Ir(111) (clean), band of the antisymmetric C-H stretch of CH2 bonded to two C (2 modes per cell) at the reacting site after the step Ru(EtCp)2 → C14H17Ru* + H* (Ru(EtCp)2 dissociates at a C-H bond of an ethyl's CH3), 1.0 nm² surface cell; DFT-PBEsol (remark: the product may have lower forms); d_avg of the bonds involved in the stretching mode 1.109 angstrom
SiO2/strained-Si0.5Ge0.5(001) (in-plane lattice constant of Si), Si atom (bonded to 1 H at 1.47 Å, 2 O at 1.62 to 1.76 Å and 1 Si at 2.31 Å; bonded to the added H; 0.2 Å into the Si0.5Ge0.5 from the interface) at interstitial H (charge +1; 0.4 Å into the amorphous SiO2 from the interface) in a stack; HSE06 ΔSCF (remark: atoms' shifts narrowly missed their lab check; one small model of the interface; the alloy is an ordered stand-in; includes a wider rearrangement of the stack; the frozen core made Si's shifts 12% too large in test molecules); Si 2p core-level shift relative to the same atom in the defect-free structure 0.61 eV
zinc-blende GaAs [F-43m], Ga on As's site next to Ga on As's site, charge 0, spin 1, about Cs symmetry, nucleus: As with 4 Ga at 2.44 to 2.46 Å, 4.11 Å from the atom with the most spin, mean of 2 alike; DD-PBE0 on HSE06 geometries (remark: the ground state is unsure; the isotropic part lacks core polarization); isotropic part of the ⁷⁵As hyperfine interaction 13.9 MHz; ⁷⁵As dipolar hyperfine coupling A_dip (A∥ = A_iso + 2A_dip) 7.08 MHz
ZnTe (F-43m) with Sb on 3.12% of the Te sites (5.6×10²⁰ cm⁻³), periodic array of neutral dopants, at the undoped r2SCAN+rVV10 lattice, site symmetry -43m; DFT-r2SCAN (remark: not checked against measurements); average Sb nearest-neighbor distance 2.564 angstrom; Sb off-centering distance 0.00 angstrom; avg. NN bond length of the replaced host atom (undoped) 2.633 angstrom
HfZrO4 [Pc], Y on Hf's site next to a vacancy of O, an ordered alloy, in its lowest form at each charge; DFT-HSE06 (remark: the supercell may bias an open shell's anisotropy; not checked against measurements); strain derivative of the formation energy in charge state 0 under tensile biaxial strain in the (001) plane -57 meV/%; strain derivative of the defect formation energy under uniaxial tension along [100], charge state 0 -16 meV/%
amorphous oxide with a metal composition of In:Ga:Zn = 5:1:6, O atom (bonded to 3 In and 1 Zn; 2.82 Å from the defect) at interstitial H (charge -1; as a hydroxyl; nearest metals Zn at 2.6 Å, In at 2.7 Å, Ga at 2.8 Å, In at 2.9 Å and In at 2.9 Å); LAK on r2SCAN geometries (remark: such values missed their lab check; a learned potential made the glass; it may ionize in a larger cell; metals trap two of the electrons, and in HSE06 such forms are almost never as stable as charge +1); ¹⁷O quadrupolar coupling constant C_Q 1.30 MHz
dititanium nitride [P42/mnm], anti-rutile-type structure, in shear on (010) along [001], other stresses relaxed; DFT-r2SCAN; frequency of the softest non-translational phonon mode in a small supercell under 17.5% shear strain (negative values denote imaginary modes) 2.72 THz
Si on Hf's site near the interface of orthorhombic Hf0.5Zr0.5O2(100) on amorphous SiO2, 6.3 Å into the orthorhombic Hf0.5Zr0.5O2 from interface 1, at a site bonded to 7 O; DFT-r2SCAN (remark: one site in one model; the same calculation in HSE06 missed its lab check); U_eff (q = 0) 3.98 eV; U_eff (q = -1) -0.05 eV
fluorine incorporated in place of oxygen in an amorphous oxide of In, Ga and Zn in the atomic ratio 3:2:1, mean across sites; DFT-HSE06 (remark: a learned potential made the glass; not checked against measurements; some of the neutral vacancies are shallow in r2SCAN, and may ionise in a larger cell); Fermi level, counted upwards from the conduction band minimum, at which the ion takes two electrons and parts into a neutral O vacancy and a distant ion (charge +1) 0.70 eV
alpha-alumina [R-3c], Tc_{Al} defect, overall spin moment 2 μB when the defect charge is 0, 1 μB when it is -1; DFT-HSE06 (remark: such values missed their lab check); E(q = 0, Req of q = -1) − E(q = 0, Req of q = 0) 1.08 eV; dimensionless Huang–Rhys coupling constant S for the defect relaxing in charge state 0 from its charge -1 geometry 13; effective vibrational quantum ħΩ at charge 0 along the generalized coordinate Q between charge states 0 and -1 77 meV; E(q = -1, Req of q = 0) − E(q = -1, Req of q = -1) 1.07 eV; dimensionless Huang–Rhys coupling constant S for the defect relaxing in charge state -1 from its charge 0 geometry 13; effective vibrational quantum ħΩ at charge -1 along the generalized coordinate Q between charge states 0 and -1 75 meV
clean Al(100) surface after uptake of 3.1 I atoms/nm², 1.27 nm² supercell; r2SCAN+rVV10 (remark: a rebuilt layer, which a real surface needn't reach; from a provisional projection); average I–Al ICOHP of added I bonded to 2 Al -3.38 eV; avg. I-Al bond order from ICOBI, added I on 2 Al 0.57
amorphous InGaZnO4 at zero adsorbate coverage, etch step CHF3(g) → CHF2 (on 1 O) + F (on 1 Ga), with the surface's O-Ga parted (CHF3 breaking its C-F bond), 1.16 nm² supercell; transition-state theory on ωB97M-V//r2SCAN+rVV10 (remark: not checked against measurements; a lower path may exist; one patch of a glass that a learned potential made); log10 of the rate in s⁻¹ at which a free site reacts over the barrier with the gas at 1 Torr, 250 °C -11.5; log10 of the rate in s⁻¹ at which a free site reacts over the barrier with the gas at 1 Torr, 600 °C -5.7; log10 of the surface reaction rate constant in s⁻¹ at 25 °C, from the adsorbed state -22.8; log10 of the surface reaction rate constant in s⁻¹ at 250 °C, from the adsorbed state -7.5; log10 of the surface reaction rate constant in s⁻¹ at 600 °C, from the adsorbed state 0.8
Si–Si bond breaking by HF attack on SiH2(SiH3)-SiH3 in water (cluster model for Si), direct mechanism with no adduct intermediate, 4 additional explicit waters, etchant concentration 1 mol/L; LC-ωPBE-D3(BJ)/SMD//B3LYP-D4 (remark: this method missed its lab check); largest free energy barrier at 25 °C measured from the reactants or any preceding minimum 120.9 kJ/mol; log₁₀(k_TST/s⁻¹) per bond (25 °C, [etchant] = 1 M) -8.4
zinc-blende GaSb [F-43m], Cl on Sb's site, charge +2, no free-carrier scattering, 1e20 defects/cm³; r2SCAN + T-matrix and Boltzmann transport (remark: this method missed its lab check on dopants that give free carriers; the defect's scattering is probably a little low; rough, as an atom is too loosely held to be harmonic); κL at 200 K 11.4 W m⁻¹ K⁻¹; κL at 400 K 7.55 W m⁻¹ K⁻¹; κL at 600 K 5.71 W m⁻¹ K⁻¹
[Sr(C6H4O2)(OH)(H2O)6]⁻(aq), distorted capped square antiprismatic, singlet, ligand bound by 2 phenolic O; ligand, in any protonation state: catecholate; ωB97M-V/SMD//B3LYP-D4 with no outer waters; lowest Wiberg bond order from Sr to the ligand's phenolic O 0.04; highest Wiberg bond order from Sr to the ligand's phenolic O 0.06; lowest Sr–O(H2O) WBI 0.04; greatest Sr–Ow Wiberg index among the water ligands 0.05; Wiberg bond order of the Sr–hydroxide bond 0.04
HF2⁻-induced rupture of the Ge–Ge bond in the model germanium cluster Ge(GeH3)2(OH)-GeH3 in water with NH4⁺ present, associative route in 1 M pre-associated etchant with 3 extra explicit solvent waters, an alternative to the lowest-lying route located; r2SCAN-D4/SMD//B3LYP-D4 (remark: this method missed its lab check; rough, as a constrained structure stands in for a saddle; ωB97M-V's barriers for Ge and SiGe are far above those from measured etch rates); largest free energy barrier at 25 °C measured from the reactants or any preceding minimum 135.2 kJ/mol
aqueous-phase intermediate of Si-O bond breaking in cluster Si(CH3)(OH)2-OSiH3 (low-k organosilicate model) by anionic OH⁻, 1 further explicit water, etchant at 1 mol/L, associative path; at this point: adduct; ωB97M-V/SMD//B3LYP-D4; Wiberg bond order between the central Si and the leaving O 0.50; IAO net charge q(Si) of the central atom 1.77 e; IAO partial charge of the leaving oxygen atom -1.05 e
amorphous In-Zn-O with In:Zn = 1:1, Zn atom (bonded to 5 O; 3.95 Å from the defect) at interstitial H (charge -1; as a hydroxyl; nearest metals Zn at 2.5 Å, Zn at 2.7 Å, In at 2.8 Å, In at 2.8 Å and In at 3.0 Å); DFT-r2SCAN (remark: such values missed their lab check; a learned potential made the glass; it may ionize in a larger cell; metals trap two of the electrons, and in HSE06 such forms are almost never as stable as charge +1); ⁶⁷Zn quadrupole coupling constant (C_Q) -19.7 MHz; electric-field-gradient (EFG) asymmetry η 0.15
niobium trialuminide [I4/mmm], Sn_{Nb} defect; PBEsol on r2SCAN geometries (remark: not checked against measurements); Sn impurity formation energy, referenced to bulk Sn and bulk Nb 4.41 eV
anatase TiO2 with 4 Sb for Ti and 1 Ti vacancy in 12 formula units, lowest arrangement found, stress-free; r2SCAN+rVV10 (remark: this method missed its lab check; the rutile cell can't hold a distortion that may lower it; these methods wrongly put other TiO2 phases below rutile); energy difference ΔE relative to the rutile structure 70.2 meV per formula unit
amorphous oxide with a metal composition of In:Ga:Zn = 3:1:1, O atom (bonded to 1 In and 2 Ga; 2.47 Å from the defect) at an O vacancy holding one H (charge -1; as H on metal; the missing O was bonded to 2 In and 1 Ga; nearest metals In at 2.0 Å, Ga at 2.2 Å, In at 2.3 Å, In at 3.4 Å and Ga at 3.6 Å); DFT-r2SCAN (remark: not checked against measurements; a learned potential made the glass; metals trap two of the electrons, and in HSE06 such forms are almost never as stable as charge +1; without the cell's charged background, about 0.2 eV higher per unit of positive charge; with the core hole its sign may differ); O 1s BE shift (initial state only) vs. mean O BE of the defect-free film -0.34 eV; initial-state O 1s core-level binding energy shift relative to the same atom in the defect-free structure 0.00 eV
gaseous MgHEt, name: ethylhydridomagnesium; G0W0@ωB97X-D3(BJ)//ωB97X-D3(BJ); binding energy of occupied level 1 counted down from the HOMO, degenerate levels counted once 8.8 eV
amorphous In-Zn-O with In:Zn = 2:1, O atom (bonded to 2 In and 2 Zn; 3.12 Å from the defect) at an O vacancy (charge +2; the missing O was bonded to 3 In; nearest metals In at 2.3 Å, In at 2.7 Å, In at 2.8 Å, Zn at 2.9 Å and Zn at 3.0 Å); DFT-r2SCAN (remark: not checked against measurements; a learned potential made the glass; includes a lasting rearrangement of the glass; without the cell's charged background, about 0.2 eV higher per unit of positive charge; with the core hole its sign may differ); O 1s BE shift (initial state only) vs. mean O BE of the defect-free film 0.37 eV; initial-state O 1s core-level binding energy shift relative to the same atom in the defect-free structure 0.26 eV
rhombohedral bismuth selenide [R-3m], B_{Se} defect, at the 3a Wyckoff position with 6 Bi nearest neighbours, average distance 3.07 Å; DD-RSH-CAM (remark: a further charge may be stable; this method missed its lab check); upper limit of the stable charge-state range 5 e
hafnon (hafnium silicate), La_{Hf} defect, overall spin moment 1 μB when the defect charge is 0, 0 μB when it is -1; DFT-r2SCAN (remark: less sure for a partly filled level; such values missed their lab check); effective vibrational quantum ħΩ at charge 0 along the generalized coordinate Q between charge states 0 and -1 33 meV; E(q = -1, Req of q = 0) − E(q = -1, Req of q = -1) 0.36 eV; dimensionless Huang–Rhys coupling constant S for the defect relaxing in charge state -1 from its charge 0 geometry 4.7; effective vibrational quantum ħΩ at charge -1 along the generalized coordinate Q between charge states 0 and -1 41 meV; full width at half maximum of the emission band at 0 K for electron capture at charge 0 0.42 eV
polar Pca2₁ ZrO2 containing Ga on 6.25% of cation sites together with compensating O-site vacancies on 1.56% of O sites, (001)-oriented film at +3% biaxial strain, single Zr30Ga2O63 special quasirandom structure, lowest unconstrained polarization-switching path found for 32 formula units; r2SCAN+rVV10 (remark: not checked against measurements; the polar phase is strongly distorted); barrier height for polarization switching 53.2 meV per formula unit
HF2⁻-mediated Sn–O bond scission in the SnO2 model cluster SnF3-OSn(OH)3 in water, 3 additional explicit H₂O, etchant at 1 mol L⁻¹, path starting with binding of the new group at the metal center; ωB97M-V/SMD//B3LYP-D4 (remark: this method missed its lab check; the metal has fewer neighbors than in many solids, so may react far more easily than its film; the metal may hold too few waters; ωB97M-V's barriers on metals are below measured ones; forms with a further bridge, which can be much lower, were left out); in vacuo electronic energy contribution to the free energy of activation at 25 °C 162.8 kJ/mol; continuum solvation component of the Gibbs free energy barrier at 25 °C -78.5 kJ/mol; ZPE contribution to ΔG‡ at 25 °C -2.5 kJ/mol; thermal enthalpy term in the activation free energy at 25 °C -1.4 kJ/mol; entropic contribution (−TΔS‡) to the Gibbs free energy of activation at 25 °C 1.2 kJ/mol
amorphous oxide with a metal composition of In:Ga:Zn = 1:1:4, In atom (bonded to 5 O; to 6 O without the defect; 3.07 Å from the defect) at an O vacancy (charge 0; the missing O was bonded to 2 In and 2 Zn; nearest metals In at 1.5 Å, Zn at 1.8 Å, Zn at 2.2 Å, Ga at 3.0 Å and In at 3.1 Å); HSE06 on r2SCAN geometries (remark: such values missed their lab check, which had only other elements; a learned potential made the glass); indium-115 quadrupolar coupling C_Q 235 MHz
low quartz (silica), Mg_{Si}–Li_{i} center, overall spin moment 2 μB when the defect charge is +1, 1 μB when it is 0; DFT-HSE06 (remark: the spin is unsure; the carrier changes its orbital on the way; from an extrapolated curve; such barriers missed their lab check, and real ones can be far lower); classical hole trapping barrier from configuration-coordinate potential energy curves, defect charge 0 before capture 0.00 eV
reaction HfCp(NH)* → Hf(Cp)* + NH* on Hf/N-terminated HfN(100); rev-vdW-DF2; TS Hf···N distance (bond cleavage) 3.17 angstrom; imaginary frequency of the transition state (magnitude, rigid slab) 122 cm^-1; q_Bader(ads) at the TS -0.65 e; zero-point energy contribution to the forward activation barrier 0.00 eV
SiBr4 + CH3C(O)OH → SiBr3OC(CH3)(O) + HBr (gas-phase protonolysis); transition-state theory with Eckart tunneling on r2SCAN-D4//ωB97X-D3(BJ) (remark: the same calculation in ωB97M-V missed its lab check on rates; part of the path wasn't followed, so the barrier may be higher); log10 of the bimolecular rate constant in cm³/(molecule·s) at 100 °C (high-pressure limit) -21.6; log10 of the bimolecular rate constant in cm³/(molecule·s) at 200 °C (high-pressure limit) -20.2; log10 of the bimolecular rate constant in cm³/(molecule·s) at 300 °C (high-pressure limit) -19.3; log10 of the bimolecular rate constant in cm³/(molecule·s) at 400 °C (high-pressure limit) -18.6
(111)-oriented copper with 4.6 × 10¹⁴ hydrogen atoms/cm² added to its bare surface, recoil ejection of Cu from the surface, Cu given 5.359 eV along the outward surface normal, 9 Cu-Cu and 2 Cu-H bonds to the rest of the surface, Δz = 0.91 Å below the highest atom, 0.66 nm² cell, 0 K, single run; r2SCAN molecular dynamics; mag. moment on the Cu (atomic spheres, 132.06 fs) 0.22 Bohr magnetons; mag. moment on the Cu (atomic spheres, 184.88 fs) 0.30 Bohr magnetons